orthorhombic PdCuZn₃ in Pnma was studied in r2SCAN, where its colour parameter L* equals 85, its colour parameter a* equals 9, its b* equals 17 and its CIELAB chroma equals 19.